O on As's site with added H near the interface of Al2O3 on As-terminated In0.5Ga0.5As(001), 4.4 Å into the In0.5Ga0.5As from interface 1, the upper As-terminated (001) face of In0.5Ga0.5As against Al2O3 by HSE (remark: one site in one model; its depth differs with its charge; not checked against measurements) -> binding energy (positive if bound) relative to interstitial H 9.1 Å into the In0.5Ga0.5As (Fermi level at the VBM of In0.5Ga0.5As) 1.08 eV, binding energy (positive if bound) relative to interstitial H 9.1 Å into the In0.5Ga0.5As (Fermi level at mid-gap of In0.5Ga0.5As) 1.08 eV